First-principles data

An S atom (bonded to 2 H, and to Zr of the surface; donating an H bond to O) of intact adsorbed H2S on hydroxylated monoclinic ZrO₂ (1̄11) facet with 4.5 μ-OH groups per nm² (adsorbate coverage of 0.75 per nm²) was studied in PBEsol ΔSCF on r2SCAN+rVV10 geometries (remark: its lab check passed, but had no case like this; at best metastable, as a reacted form is lower), where its E_B(S 2p3/2) (adsorbate-free surface E_vac = 0, calibrated to one experimental line) equals 168.61 eV.